Simulation summary

1. 1T-NiTe2 (space group No. 164): PBEsol + Boltzmann transport with electron-phonon scattering (remark: the same calculation in r2SCAN missed its lab check; without dispersion, so weakly bound layers or chains may lie too far apart) phonon-limited resistivity at 295 K (along a) 17.7 μΩ cm, phonon-limited resistivity at 295 K (along c) 18.8 μΩ cm, phonon-limited resistivity at 295 K (from the conductivity's mean over directions) 18.1 μΩ cm, electron mean free path at 295 K, as ρλ over the phonon-limited resistivity 6.74 nm
2. gaseous ZrMeF2, name: difluoro(methyl)zirconium: ωB97M-V//ωB97X-D3(BJ) Zr 4d share of the orbital emptied by vertical ionization 62 %, Zr 5s share of the orbital emptied by vertical ionization 30 %, share of the orbital emptied by vertical ionization that lies outside the free atoms' occupied shells 5 %, root-mean-square radius of the orbital emptied by vertical ionization 1.6 Å
3. gas-phase reaction Ta(O)Me3 → Ta(O)Me2 + Me: PBE0-D3(BJ) Ta-C distance to the leaving ligand in the reactant 2.144 Å, total Wiberg-Mayer bond order to the leaving ligand 0.89, relaxed force constant of the bond that breaks 227 N/m, Bader charge on the leaving ligand in the reactant -0.49 e, electronic dissociation energy to unrelaxed fragments 387 kJ/mol
4. Si(100)-(2×1), with one F on each dimer atom, etch step (*Ge)(*Si)SiF2 + HF(g) → (*Ge)SiF3 + *SiH (HF breaking the Si-Si back bond; once the site has reacted with 1 F2; Ge in place of one of the site's Si neighbours), 1.18 nm² cell: rev-vdW-DF2//r2SCAN+rVV10 (remark: not checked against measurements) adsorption energy before reaction (negative if bound) -0.29 eV, reaction energy (from the separated reactants to the product) -1.12 eV
5. parallel-stacked BN bilayer with the top-layer anions directly above the bottom-layer cations, +2% in-plane biaxial strain, sites labeled bottom to top, uppercase for anions and lowercase for cations: optB86b-vdW (remark: not checked against measurements) electrostatic potential step (vacuum above minus below) 154.0 mV, interlayer shear mode of rigid layers 36.8 cm-1, interlayer breathing mode of rigid layers 87.7 cm-1, mean electrostatic potential at the upper layer's atoms minus the lower's 149.3 mV
6. gaseous HfCl3(NiPr2), name: trichloro(diisopropylamido)hafnium: ωB97M-V without VV10//ωB97X-D3(BJ) dipole moment 3.98 D
7. perovskite BaTiO3 with 1 Ca substituting for Ti and 1 O vacancy per 8 formula units, lowest-energy config. found, stress = 0, SG P1, pseudocubic a ≤ b ≤ c: DFT-PBEsol (remark: not checked against measurements; a lower form of the perovskite cell exists; functionals give different space groups; the cell is polar, so this may be a frozen ferroelectric's response; includes local shifts around the defects) ionic polarization from formal charges 9.8 μC/cm²
8. bare (111)-oriented gold surface, ordered monolayer of the thiol C12H26S (R-SH → RS* + ½ H2, R = dodecyl), coverage 4.58 molecules nm⁻², 1 per surface cell: BEEF-vdW on rev-vdW-DF2 geometries (remark: not checked against measurements; without the metal adatoms that real thiolates bind; without the herringbone reconstruction) reaction energy per molecule (from the uncoated surface and the gas, negative if favourable) -0.83 eV
9. monoclinic HfO2, interstitial Au atom, charge 0, spin 1/2, about C1 symmetry, nucleus: O with 4 Hf at 2.13 to 2.33 Å, 2.95 Å from the atom with the most spin: r2SCAN on HSE06 geometries (remark: this charge is never the stable one; in a test radical the isotropic part was over 25% off the all-electron value) isotropic ¹⁷O hyperfine coupling a -13.7 MHz, axial ¹⁷O hyperfine coupling b (A∥ = a + 2b) -5.07 MHz
10. N-doped amorphous In-Zn-O (one N_O, In:Zn = 5:1), site: O, original coordination: 4 In (2.08, 2.13, 2.17, 2.27 Å): HISS (remark: a learned potential made the glass; not checked against measurements, and a related check on crystals missed; one site in one model) reaction energy of filling the O vacancy (negative if favourable) (from ½N2, charge 0 when empty and -1 when filled, Fermi level at the conduction band minimum) 0.08 eV, reaction energy of filling the O vacancy (negative if favourable) (from ½N2, charge +2 when empty and -1 when filled, Fermi level at the conduction band minimum) 0.37 eV
11. wurtzite GaN with 16.7% Sc on the cation sublattice, (0001) layer under equibiaxial strain of +2%, one Ga40Sc8N48 special quasi-random cell, domain-wall-free polarity inversion through the h-BN-like layered structure: r2SCAN+rVV10 volume per cation site (at the transition state) 22.49 Å³, c/a ratio (at the transition state) 1.445, calculated band gap (at the transition state) 2.16 eV
12. rock salt Ga0.75Sc0.25N with B on 12.5% of the cation sites, stress-free, one quasi-random Ga30Sc12B6N48 cell: DFT-PBEsol (remark: not checked against measurements) lattice constant a 4.311 Å
13. AlN(0001) with 0.75 ML NH2 + 0.25 ML NH3 on the surface Al atoms, (dimethylamino)trimethylsilane adsorbed, A = 1.00 nm², P = 10 Pa: transition-state theory on ωB97M-V//r2SCAN+rVV10 (remark: not checked against measurements; the polar slab has an unscreened field) log10 of the equilibrium fractional coverage by the intact molecule, ignoring reactions (250 °C) -7.6
14. amorphous Si3N4 with 4.3 NH2 and 4.3 NH per nm², inhibitor layer of benzenethiol (bound by PhSH + NH2* → C6H5S* + NH3), 1.16 nm² cell: rev-vdW-DF2//r2SCAN+rVV10 (remark: r2SCAN+rVV10 missed its lab check on layers' densities and losses; one patch of a glass that a learned potential made; the slab has a lower form; this layer may not form) saturation coverage (until sites run out or further molecules gain over 0.6 eV less than the first) 3.4 molecules per nm²
15. amorphous In-Ga oxide (In:Ga = 1:1), O atom (neighbours Ga at 1.87 Å (which has 4 O), In at 2.15 Å (6 O), In at 2.19 Å (6 O); 3.26 Å from the defect) at an O vacancy (charge +2; the missing O was bonded to 1 In and 2 Ga; nearest metals Ga at 1.8 Å, In at 2.3 Å, Ga at 2.7 Å, Ga at 2.8 Å and In at 3.2 Å), 1 eV broadening, energy scale calibrated to ZnO's measured peak: r2SCAN with half a core hole (remark: such values missed their lab check; a learned potential made the glass; includes a lasting rearrangement of the glass) onset of the O K-edge absorption (where the cross-section reaches 0.25 Mb) 531.34 eV, centroid of the O K-edge absorption (over 528 to 548 eV) 538.76 eV, peak energy of the O K-edge absorption (1st of 3 peaks) 533.6 eV, peak energy of the O K-edge absorption (2nd of 3 peaks) 538.7 eV, peak energy of the O K-edge absorption (3rd of 3 peaks) 547.1 eV
16. α-Al2O3 (surface orientation (0001), no adsorbates), ordered monolayer of the thiol C12H10S (R-SH → RS* + H*, R = biphenyl-4-yl, H* on a surface anion), coverage 3.41 molecules nm⁻², 2 per surface cell: rev-vdW-DF2 (remark: this kind of calculation missed its lab check; such changes were mostly too negative) change in work function on coating (the step in the vacuum level, with no band bending) 0.58 eV
17. RuAl (space group Pm-3m), randomly placed interstitial C atoms, 11.8 per 100 lattice sites: DFT-PBEsol shortest distance from C to the nearest C 3.03 Å, shortest distance from C to the nearest Al 1.88 Å, shortest distance from C to the nearest Ru 1.98 Å, shortest distance from Al to the nearest Al 2.43 Å, shortest distance from Al to the nearest Ru 2.39 Å, shortest distance from Ru to the nearest Ru 2.82 Å
18. bare (0001)-oriented cobalt surface, C atom (in C2H5; bonded to 3 H and C) of reacted GaEt3 (split into C4H10Ga (on Co) and C2H5 (on Co)), at a coverage of 1.19/nm²: r2SCAN+rVV10 (remark: other products may be lower) shortest bond length C-H 1.09 Å, longest bond length C-H 1.10 Å, bond length C-C 1.54 Å, height above the adsorbate-free surface's top heavy atom 2.8 Å
19. amorphous In-Ga-O with In:Ga = 1:2, O atom (bonded to 2 In and 2 Ga; 2.51 Å from the defect) at an O vacancy holding one H (charge -1; as H on metal; the missing O was bonded to 1 In and 3 Ga; nearest metals In at 2.0 Å, Ga at 2.1 Å, Ga at 2.2 Å, Ga at 2.4 Å and Ga at 3.2 Å): DFT-r2SCAN (remark: not checked against measurements; a learned potential made the glass; metals trap two of the electrons, and in HSE06 such forms are almost never as stable as charge +1; without the cell's charged background, about 0.2 eV higher per unit of positive charge; with the core hole its sign may differ) initial-state O 1s binding-energy shift (relative to its element's mean in the defect-free film) 0.62 eV, initial-state O 1s binding-energy shift (relative to the same atom without the defect) 0.36 eV
20. Ru vacancy on Ru/Si-terminated Pnma Ru2Si(100), ideal surface with the energetically preferred termination: RPBE (remark: the same calculation in r2SCAN missed its lab check on pure metals' adatoms; a lower path may exist; a lower form of the defect may exist; may depend on the cell's size; may include the magnetism of the slab's underside; uses lower magnetic states in which it wasn't relaxed; this ideal face wouldn't be stable in equilibrium) migration barrier (across [010]) 2.60 eV, migration barrier counted from the lowest metastable state on its path (across [010]) 2.41 eV
21. amorphous indium gallium zinc oxide with an atomic ratio of In:Ga:Zn = 1:4:1, O atom (bonded to 4 Ga; 3.57 Å from the defect) at interstitial H (charge -1; as a hydroxyl; nearest metals Ga at 2.4 Å, Ga at 2.4 Å, Ga at 2.4 Å, Ga at 2.5 Å and Ga at 2.8 Å): DFT-r2SCAN (remark: such values missed their lab check; a learned potential made the glass; it may ionize in a larger cell; metals trap two of the electrons, and in HSE06 such forms are almost never as stable as charge +1) quadrupole coupling C_Q of ¹⁷O 3.63 MHz, field-gradient asymmetry η 0.46
22. an isolated pair of neutral Br and Cd atoms, lowest electronic state found, relative to the separate atoms: scalar-relativistic PBE0 (remark: not checked against measurements) interaction energy (0.3 Å apart) 10110.1 eV, interaction energy (0.35 Å apart) 6836.1 eV, interaction energy (0.4 Å apart) 4849.8 eV, interaction energy (0.45 Å apart) 3420.4 eV, interaction energy (0.5 Å apart) 2453.0 eV, interaction energy (0.6 Å apart) 1372.8 eV
23. hydroxylated hexagonal La2O3(0001), with 10.0 OH per nm², surface O atom (bonded to 2 H and 2 La; donating an H bond to O, donating an H bond to S; 0.1 Å above the adsorbate-free surface's top heavy atom) beside reacted EtSH (split into C2H5S (on La) and H (on O)), coverage 0.83 per nm²: r2SCAN on r2SCAN+rVV10 geometries (remark: one of several forms of this termination; the surface is metastable, as it has a lower form; other products may be lower) Bader charge of O (ground state) -1.38 e
24. D019 Al3Y (space group P63/mmc): PBEsol + Boltzmann transport (remark: the same calculation in r2SCAN missed its lab check) phonon-limited resistivity at 373 K (along a) 31.6 μΩ cm, phonon-limited resistivity at 373 K (along c) 15.2 μΩ cm, phonon-limited resistivity at 373 K (averaged over directions) 23.2 μΩ cm
25. low-density amorphous InGaZnO4 (5.24 g/cm³), O atom (bonded to 1 In, 1 Ga and 1 Zn; 3.92 Å from the defect) at an O vacancy holding one H (charge +1; as H on metal; the missing O was bonded to 1 Ga and 2 Zn; nearest metals Ga at 1.6 Å, Zn at 2.0 Å, Zn at 2.1 Å, Zn at 3.4 Å and Ga at 3.6 Å): DFT-r2SCAN (remark: such values missed their lab check; a learned potential made the glass) quadrupole coupling C_Q of ¹⁷O 2.81 MHz, field-gradient asymmetry η 0.58
26. amorphous In-Ga-Zn oxide (In:Ga:Zn = 2:2:1), O atom (bonded to 1 In and 2 Ga at 1.86 to 2.12 Å), defect-free, quenched sample 8: LAK on r2SCAN geometries (remark: such values missed their lab check; a learned potential made the glass) quadrupole coupling C_Q of ¹⁷O 4.20 MHz
27. gas-phase reaction AlBr3(NHMe2) → AlBr3 + HNMe2: CCSD(T)//PBE0-D3(BJ) bond dissociation enthalpy at 298 K 180.9 kJ/mol
28. (21-31) twin boundary in hcp Ru with N solute, one impurity atom per 0.93 nm²: DFT-r2SCAN (remark: only its sign was checked against measurements; the host has moments that may be an artifact) Rice-Wang change in the work of separation per solute atom (negative if embrittling) (solute at its most stable site on either fracture surface) -1.19 eV, change in the work of separation per area (solute at its most stable site on either fracture surface) -0.20 J/m²
29. NbC (space group No. 225): optB86b-vdW on r2SCAN geometries formation energy (against diamond) -0.65 eV per atom
30. amorphous In-Zn-O with In:Zn = 1:3, O atom (bonded to 1 In and 2 Zn; to 1 In and 3 Zn without the defect; 2.95 Å from the defect) at an O vacancy holding one H (charge -1; as H on metal; the missing O was bonded to 1 In and 3 Zn; nearest metals Zn at 1.5 Å, Zn at 2.0 Å, Zn at 2.1 Å, In at 2.1 Å and In at 3.5 Å): DFT-r2SCAN (remark: not checked against measurements; a learned potential made the glass; it may ionize in a larger cell; metals trap two of the electrons, and in HSE06 such forms are almost never as stable as charge +1; without the cell's charged background, about 0.2 eV higher per unit of positive charge; with the core hole its sign may differ) initial-state O 1s binding-energy shift (relative to its element's mean in the defect-free film) -0.04 eV, initial-state O 1s binding-energy shift (relative to the same atom without the defect) -0.29 eV
31. electron-induced heterolytic dissociation C5F10O → CF3CFC(O)CF3⁻ + CF3⁺ in the gas phase, parent molecule: perfluoro(3-methyl-2-butanone): PBE0-D3(BJ)//ωB97X-D3(BJ) (remark: not checked against measurements) thermochemical threshold energy at 0 K 9.02 eV
32. the aqueous reaction SiF3(OSiH3) + NH2OH → SiF3(ONH2) + SiH3(OH), undissociated molecules at 1 mol/L in pure water, no explicit solvent: ωB97M-V/C-PCM//B3LYP-D4 (remark: checked against only a few measurements) Gibbs energy of reaction at 25 °C 22.7 kJ/mol